Computed values

Compound & Symmetry & Theory & Remark & Result \\
\hline
NaBaAgVSe4 & I-4 & MGGAC & doubtful: the run may have ended in a false, metastable or unconverged electronic or spin state & electronic density of states near the Fermi level (within about 0.2 eV) 0.349 states/eV per atom; degree of spin polarisation around E$_{F}$ 99.66 %; highest spin moment of any atom 1.274 Bohr magnetons \\
magnesium tin antimonide Mg$_{4}$SnSb & P4/mmm, #123 & PBEsol & without LO-TO splitting & highest phonon wavenumber at q = 0 (without LO–TO splitting) 233 cm⁻¹ \\
Ga$_{2}$InPd$_{3}$Rh$_{3}$Zn$_{3}$ & Cmm2, #35 & r2SCAN & without LO-TO splitting & highest phonon wavenumber at q = 0 (without LO–TO splitting) 234 cm⁻¹ \\
HgS$_{3}$TeZn$_{3}$ & R3m, #160 & PBEsol & - & cell volume per atom 22.5 Å3/atom \\